Compound & System & Functional & Remark & Standard deviation of the full EPR spectrum due to In, Ga and H hyperfine splittings [mT] & Overall ESR hyperfine broadening from In, Ga and H nuclei (standard deviation σ, single dominant nucleus excluded) [mT] & Normalized participation ratio of the spin density (~170-atom cell) \\
\hline
amorphous InGaZnO4 (cooled at 3 K/ps) & interstitial H (charge 0; as H on metal; nearest metals Zn at 1.8 Å, Ga at 2.7 Å, Zn at 2.8 Å, Ga at 3.1 Å and Ga at 3.2 Å) & LAK on r²SCAN geometries & not checked against measurements; a learned potential made the glass; this form is never the stable one in HSE06 & 20.9 & 3.1 & 0.025 \\